Calculated properties

crystal, space group, case, functional, remark, result
CuAl2, #140, "free-standing [100] NW (diameter 0.8 nm), longitudinal transport at 300 K, one 21-atom Al14Cu7 unit per period", RPBE on rescaled r2SCAN geometries, not checked against measurements, ballistic conductance (Fermi level shifted by -0.2 eV) 4.01 G₀; ballistic conductance (Fermi level shifted by -0.1 eV) 4.08 G₀; ballistic conductance (Fermi level shifted by +0.1 eV) 5.79 G₀; ballistic conductance (Fermi level shifted by +0.2 eV) 4.93 G₀
Ag, #225, "free-standing [100] NW (diameter 0.87 nm), temperature 300 K, axial current flow, 14 atoms in the 1D unit cell", PBEsol + non-self-consistent spin-orbit coupling on rescaled r2SCAN geometries, not checked against measurements, ballistic conductance (Fermi level shifted by -0.2 eV) 4.22 G₀; ballistic conductance (Fermi level shifted by -0.1 eV) 5.31 G₀; ballistic conductance (Fermi level shifted by +0.1 eV) 7.88 G₀; ballistic conductance (Fermi level shifted by +0.2 eV) 7.36 G₀
CoSi, #198, "free-standing [100] NW (diameter 1.08 nm), longitudinal transport at 300 K, one 38-atom Co19Si19 unit per period", r2SCAN, "not checked against measurements; magnetic here, unlike the bulk, perhaps spuriously; functionals differ widely on its moments", ballistic conductance 1.29 G₀; ballistic conductance per cross-sectional area 0.109 ×10¹⁵ S/m²; ratio to the bulk's ballistic conductance per area 1.66; ratio to the bulk's conductivity (at the same constant relaxation time) 1.22; share of the ballistic conductance in the majority spin channel 17 %
Ru, #194, "free-standing [2-1-10] NW (diameter 0.62 nm), temperature 300 K, axial current flow, 6 atoms in the 1D unit cell", PBEsol on rescaled r2SCAN geometries, not checked against measurements; functionals differ widely on its moments, ballistic conductance (Fermi level shifted by -0.2 eV) 6.88 G₀; ballistic conductance (Fermi level shifted by -0.1 eV) 5.56 G₀; ballistic conductance (Fermi level shifted by +0.1 eV) 4.64 G₀; ballistic conductance (Fermi level shifted by +0.2 eV) 4.40 G₀
RuAl, #221, "free-standing [110] NW (diameter 1.52 nm), longitudinal transport at 300 K, one 58-atom Al29Ru29 unit per period", PBEsol on rescaled r2SCAN geometries, not checked against measurements; functionals differ widely on its moments; the k-mesh may miscount a channel, ballistic conductance (Fermi level shifted by -0.2 eV) 13.5 G₀; ballistic conductance (Fermi level shifted by -0.1 eV) 13.6 G₀; ballistic conductance (Fermi level shifted by +0.1 eV) 11.5 G₀; ballistic conductance (Fermi level shifted by +0.2 eV) 12.5 G₀
TiSi, #62, "free-standing [010] NW (diameter 0.56 nm), longitudinal transport at 300 K, one 6-atom Ti3Si3 unit per period", RPBE on rescaled r2SCAN geometries, not checked against measurements, ballistic conductance 1.41 G₀; ballistic conductance per cross-sectional area 0.440 ×10¹⁵ S/m²; ratio to the bulk's ballistic conductance per area 1.74; ratio to the bulk's conductivity (at the same constant relaxation time) 1.17; share of the ballistic conductance in the majority spin channel 6.0 %
Pt, #225, "free-standing [100] NW (diameter 0.63 nm), temperature 300 K, axial current flow, 8 atoms in the 1D unit cell", PBEsol, not checked against measurements; another spin state competes, ballistic conductance (Fermi level shifted by -0.2 eV) 4.28 G₀; ballistic conductance (Fermi level shifted by -0.1 eV) 4.60 G₀; ballistic conductance (Fermi level shifted by +0.1 eV) 4.49 G₀; ballistic conductance (Fermi level shifted by +0.2 eV) 4.64 G₀
W, Im-3m, "free-standing 0.47 nm diameter [111] nanowire, 3 atoms per repeat, 300 K, current along the wire", PBEsol on rescaled r2SCAN geometries, not checked against measurements; functionals differ widely on its moments, ballistic conductance 6.99 G₀; ballistic conductance per cross-sectional area 3.14 ×10¹⁵ S/m²; ratio to the bulk's ballistic conductance per area 3.29; ratio to the bulk's conductivity (at the same constant relaxation time) 2.09